First-principles data

Task: estimate the r2SCAN result for Cd on Si's site in 4H-SiC (space group P63mc) (in its lowest form at each charge) (remark: not checked against measurements).
Answer: defect relaxation volume in charge state -1 at EF = E_VBM 10.8 Å3, relaxation volume for q = -1, EF at the CBM 10.4 Å3, strain derivative of the defect formation energy, dE_f/dε, for biaxial tension in the (001) plane, q = -1, EF at the VBM -214 meV/%, strain derivative of the defect formation energy for uniaxial stress along [100] (tensile strain positive), charge state -1, EF at the VBM, minimum over defect orientations -126 meV/% and strain coefficient of the formation energy (tension positive) for uniaxial loading along [100] with free lateral relaxation, most positive over orientations, charge -1, Fermi level at EV -66 meV/%

Task: estimate the PBEsol result for a helium interstitial defect (He_i) in Rh (in the lowest form on its migration path) (remark: this method missed its lab check).
Answer: Ω_rel 6.8 Å3

Q: What does HSE06 give for the oxygen-oxygen pair (O_N–O_N) in AlN (in its lowest form at each charge) (remark: not checked against measurements)?
A: The defect relaxation volume in charge state -2 at EF = E_VBM is 10.2 Å3, the relaxation volume for q = -2, EF at the CBM is -3.8 Å3, the strain derivative of the defect formation energy, dE_f/dε, for biaxial tension in the (001) plane, q = -2, EF at the VBM is -429 meV/% and the strain derivative of the defect formation energy under uniaxial tension along [100], charge state -2, Fermi level at the VBM is -152 meV/%.

Q: What does DD-r²SCAN give for Mg on Ga's site next to N on O's site in β-Ga2O3 (space group C2/m) (in its lowest form at each charge) (remark: not checked against measurements)?
A: The defect relaxation volume in charge state +3 at EF = E_VBM is 11.5 Å3 and the relaxation volume for q = +3, EF at the CBM is 33.0 Å3.

Task: estimate the DD-r²SCAN result for Hf on Ge's site in diamond-cubic Ge (space group Fd-3m) (in its lowest form at each charge).
Answer: relaxation volume ΔV_rel of the 0 charge state 14.9 Å3, formation energy sensitivity to equibiaxial tensile strain in the (001) plane for the defect with charge 0, ∂E_form/∂ε -90 meV/% and ∂E_form/∂ε for [110] uniaxial loading with free lateral relaxation, tensile strain positive, charge 0 -44 meV/%

Q: What does r2SCAN give for Mn on Hf's site in monoclinic HfO2 (space group P21/c) (in its lowest form at each charge) (remark: not checked against measurements)?
A: The defect relaxation volume in charge state -1 at EF = E_VBM is 0.2 Å3 and the relaxation volume for q = -1, EF at the CBM is -0.6 Å3.

Q: What does DD-r²SCAN give for a copper interstitial defect (Cu_i) in alpha-quartz SiO2 (in its lowest form at each charge) (remark: not checked against measurements)?
A: The defect relaxation volume in charge state +1 at EF = E_VBM is 8.9 Å3, the relaxation volume for q = +1, EF at the CBM is 29.5 Å3, the strain derivative of the defect formation energy, dE_f/dε, for biaxial tension in the (001) plane, q = +1, EF at the VBM is -47 meV/%, the strain derivative of the defect formation energy for uniaxial stress along [100] (tensile strain positive), charge state +1, EF at the VBM, minimum over defect orientations is -30 meV/% and the strain coefficient of the formation energy (tension positive) for uniaxial loading along [100] with free lateral relaxation, most positive over orientations, charge +1, Fermi level at EV is 1 meV/%.

Task: estimate the DD-r²SCAN result for the fluorine-hydrogen pair (F_O–H_i) in corundum (Al2O3) (in its lowest form at each charge) (remark: not checked against measurements).
Answer: defect relaxation volume in charge state -2 at EF = E_VBM 14.2 Å3, relaxation volume for q = -2, EF at the CBM -1.9 Å3, strain derivative of the defect formation energy, dE_f/dε, for biaxial tension in the (001) plane, q = -2, EF at the VBM -706 meV/%, strain derivative of the defect formation energy for uniaxial stress along [100] (tensile strain positive), charge state -2, EF at the VBM, minimum over defect orientations -351 meV/% and strain coefficient of the formation energy (tension positive) for uniaxial loading along [100] with free lateral relaxation, most positive over orientations, charge -2, Fermi level at EV -108 meV/%